Computed values

## HoZn3P3 (space group P63/mmc)
DFT-r2SCAN results
effective mass of electrons: 0.49 m_e

## FePZr (space group Pnma, #62)
DFT-r2SCAN results
ρλ figure of merit along the worst transport axis: 37.8 ×10⁻¹⁶ Ω m²

## MgV4S8 (space group P-1)
DFT-r2SCAN results
depth of the other spin channel's band edge below the valence band maximum: 0.34 eV
opposite-spin conduction band edge above the CBM: 0.29 eV

## CoFe₅ (space group P3̄m1, #164)
DFT-r2SCAN results
bare conduction-electron plasma energy Ep: 6.08 eV
lowest-energy plasmon: 7.04 eV
plasmonic quality factor −ε1/ε2 at 633 nm: 0.13
solar energy absorption of an opaque layer: 38 %
fraction of daylight transmitted by a 10-nm-thick film: 24 %
width of the hyperbolic frequency range: 0.00 eV

## BrNaORb₂ (space group P4/mmm, #123)
r2SCAN+rVV10 results
E_above_hull: 61 meV atom⁻¹
energy of cohesion: 2.93 eV/atom
density: 3.49 g/cm^3

## C₂NbTi (space group P4/mmm, #123)
DFT-r2SCAN results
bulk modulus B: 290 GPa

## AgSiY₂ (space group Amm2, #38)
DFT-r2SCAN results
CIELAB lightness: 75
redness (a*): -2
b* coordinate in CIELAB colour space: 10
C* value in CIELAB color space: 10

## AlLuO₃ (space group Cmcm, #63)
DFT-r2SCAN results
electron occupation of the 5d subshell per lutetium atom: 1.1
occupied Lu 5d band centre relative to the VBM: -3.07 eV
electron occupation of the 4f subshell per lutetium atom: 14
occupied Lu 4f band centre relative to the VBM: -2.04 eV
electron occupation of the 3p subshell per aluminum atom: 0.7
occupied Al 3p band centre relative to the VBM: -3.70 eV

## C₉H₁₂CuN₄O₄ (space group P1̄, #2)
r2SCAN+rVV10 results
E_form: -0.35 eV/atom

## Au₃Ba₂GaSb₄ (space group P4̄m2, #115)
r2SCAN+rVV10 results
electron occupation of the 4p subshell per gallium atom: 2.1
electron occupation of the 5s subshell per antimony atom: 1.7
band center ε_5s − EF of occupied Sb states: -9.62 eV
electron occupation of the 5p subshell per antimony atom: 3.8
band center ε_5p − EF of occupied Sb states: -3.35 eV

## Hf₃PtRu₂ (space group P4/mmm, #123)
DFT-r2SCAN results
avg. Bader charge (Hf): 1.63 e
avg. Bader charge (Ru): -1.59 e
avg. Bader charge (Pt): -1.70 e

## CuGe₂NiSr (space group I4̄m2, #119)
DFT-r2SCAN results
remark: metallic, and in good metals electrons carry most of the heat
bulk modulus divided by modulus of rigidity: 2.00
longitudinal sound velocity vL: 4.54 km/s
speed of sound (transverse waves): 2.49 km/s
average sound velocity: 2.77 km/s
TD: 315 K
amorphous limit of the lattice thermal conductivity: 0.77 W m-1 K-1

## FeMn₂Pd₈ (space group C2/m, #12)
DFT-r2SCAN results
elastic modulus c44: 85.0 GPa
elastic modulus c55: 40.2 GPa
elastic modulus c66: 83.9 GPa
elastic modulus c15: -21.9 GPa
elastic modulus c25: 3.1 GPa
elastic modulus c35: 20.0 GPa

## CaMgZn (space group P6̄2m, #189)
DFT-r2SCAN results
CIELAB lightness: 86
redness (a*): -1
b* coordinate in CIELAB colour space: -3
C* value in CIELAB color space: 3

## Sr3Zn8Ga3 (space group C2/m)
DFT-r2SCAN results
width of the hyperbolic frequency range: 0.00 eV
average interband ε₂ between 800 and 2500 nm: 47

## Ca₂S₆Tl₂U (space group C2/m, #12)
r2SCAN+rVV10 results
principal EFG component Vzz at the U site: 5.16 ×10²¹ V/m²
electric field gradient asymmetry η at the uranium nucleus: 0.44